r2SCAN predicts that an O atom (bonded to 2 In and 1 Ga; 3.16 Å from the defect) at interstitial H (charge -1; as a hydroxyl; nearest metals Ga at 2.4 Å, In at 2.7 Å, In at 2.8 Å, Ga at 2.8 Å and In at 3.0 Å) in amorphous In-Ga-O with In:Ga = 2:1 (remark: such values missed their lab check; a learned potential made the glass; it may ionize in a larger cell; metals trap two of the electrons, and in HSE06 such forms are almost never as stable as charge +1) has a quadrupole coupling C_Q of ¹⁷O of 3.44 MHz and a field-gradient asymmetry η of 0.10.

HSE06 on r²SCAN geometries gives an O atom (neighbours Ga at 1.81 Å (which has 4 O), Zn at 1.93 Å (4 O), Zn at 1.98 Å (5 O); 3.11 Å from the defect) at an O vacancy holding one H (charge -1; as H on metal; the missing O was bonded to 2 Ga and 1 Zn; nearest metals Zn at 1.7 Å, Ga at 1.9 Å, Zn at 2.5 Å, Zn at 3.0 Å and Ga at 3.1 Å) in amorphous Ga-Zn oxide (Ga:Zn = 1:1) (remark: such values missed their lab check; a learned potential made the glass; metals trap two of the electrons; includes a lasting rearrangement of the glass) a quadrupole coupling C_Q of ¹⁷O of 4.37 MHz and a field-gradient asymmetry η of 0.45.

HSE06 on r²SCAN geometries gives an O atom (bonded to 2 In and 2 Zn; 3.25 Å from the defect) at interstitial H (charge +1; as a hydroxyl; nearest metals In at 2.5 Å, Ga at 2.6 Å, Zn at 2.6 Å, In at 2.6 Å and In at 2.7 Å) in amorphous oxide with a metal composition of In:Ga:Zn = 3:1:1 (remark: such values missed their lab check; a learned potential made the glass) a quadrupole coupling C_Q of ¹⁷O of 2.61 MHz.

LAK on r²SCAN geometries gives an O atom (bonded to 1 In and 2 Ga; 3.33 Å from the defect) at an O vacancy (charge 0; the missing O was bonded to 1 In and 3 Ga; nearest metals Ga at 1.6 Å, Ga at 1.7 Å, Ga at 2.3 Å, In at 2.7 Å and Ga at 3.2 Å) in amorphous In-Ga-O with In:Ga = 1:2 (remark: such values missed their lab check; a learned potential made the glass) a quadrupole coupling C_Q of ¹⁷O of 4.59 MHz.